Computed values

Formula & System & Theory & Remark & Height of the central anion above the average metal height at s = 0.32 Å [Å] & Height of the central anion above the average metal height at s = 0.63 Å [Å] & Height of the central anion above the average metal height at s = 0.95 Å [Å] & Height of the central anion above the average metal height at s = 1.27 Å [Å] & Height of the central anion above the average metal height at s = 1.62 Å [Å] & Height of the central anion above the average metal height at s = 1.98 Å [Å] \\
\hline
monolayer of Ga$_{2}$SSe$_{2}$ adopting the α-In$_{2}$Se$_{3}$ structure, layer sequence Se–Ga–S–Ga–Se from top to bottom & uniform polarization reversal, lattice kept fixed, initial structure has the fourfold metal at the bottom and the sixfold at the top, s = all-atom arc length along the path & r²SCAN+rVV10 & not checked against measurements & 0.33 & 0.30 & 0.25 & 0.19 & 0.12 & 0.06 \\